Calculations on a near-interface Si dangling bond with three O back-bonds at SiO2/Si(001) (3.1 Å into the amorphous SiO2 from interface 1, total charge 0, reaction: Si• + HF → Si-F + H) with HSE06 + transition-state theory with a kT/h prefactor (remark: one path at one site in one model; the products have a lower arrangement; not checked against measurements) yield a zero-point-corrected log10 of the reverse reaction rate in s⁻¹ at 125 °C of -9.7 and a zero-point-corrected log10 of the reverse reaction rate in s⁻¹ at 400 °C of -0.2. With HISS + transition-state theory with a kT/h prefactor, we obtain for an O vacancy near the interface of amorphous Al2O3 on monolayer MoS2 (1.5 Å into the amorphous Al2O3 from interface 1, total charge +2, reaction: H in the O vacancy + H on a nearby anion → the vacancy + H2) (remark: one path at one site in one model; may include a change elsewhere in the stack; the products have a lower arrangement; not checked against measurements) a zero-point-corrected log10 of the reverse reaction rate in s⁻¹ at 125 °C of 2.9 and a zero-point-corrected log10 of the reverse reaction rate in s⁻¹ at 400 °C of 7.2. Calculations on an undercoordinated Si atom with two Si neighbours and one O neighbour near the interface of an Al-doped HfO2/SiO2 stack on Si(001) (0.4 Å into the Si from interface 4, the lower (001) face of Si against SiO2, total charge 0, reaction: Si• + H2 → Si-H + H) with LC-ωPBE + transition-state theory with a kT/h prefactor (remark: one path at one site in one model; the released atom ends up bonded, not free; an end point may not be fully relaxed; the same calculation in HSE06 missed its lab check) yield a zero-point-corrected log10 of the reverse reaction rate in s⁻¹ at 125 °C of 3.1 and a zero-point-corrected log10 of the reverse reaction rate in s⁻¹ at 400 °C of 7.4. With HISS + transition-state theory with a kT/h prefactor, we obtain for a Si₂Ge-back-bonded Ge dangling bond near the interface of SiO2 with strain-free Si0.5Ge0.5(001) (0.5 Å into the Si0.5Ge0.5 from interface 2, total charge 0, reaction: Ge-H + HF → Ge-F + H2) (remark: one path at one site in one model; the products have a lower arrangement; not checked against measurements) a zero-point-corrected log10 of the reverse reaction rate in s⁻¹ at 125 °C of -1.8 and a zero-point-corrected log10 of the reverse reaction rate in s⁻¹ at 400 °C of 4.4. Calculations on an O-vacancy defect near the Al2O3–In0.5Ga0.5As(001) (cation-terminated) interface (5.8 Å into the amorphous Al2O3 from interface 1, the upper cation-terminated (001) face of In0.5Ga0.5As against Al2O3, total charge 0, reaction: the O vacancy + H2 → 2 H on its cations) with RPBE + transition-state theory with a kT/h prefactor (remark: one path at one site in one model; the H2 is bound to the site; not checked against measurements) yield a zero-point-corrected log10 of the reverse reaction rate in s⁻¹ at 125 °C of -7.6 and a zero-point-corrected log10 of the reverse reaction rate in s⁻¹ at 400 °C of 1.0.